Computed values

formula & symmetry & functional & imaginary dielectric function ε2 (interband only) at 3 eV & imaginary dielectric function ε2 (interband only) at 5 eV \\
\hline
LaYbZn2 & Fm-3m & r2SCAN & 6.5 & 6.0 \\
ScMg4Au5 & P4/mmm & r2SCAN & 5.4 & 3.2 \\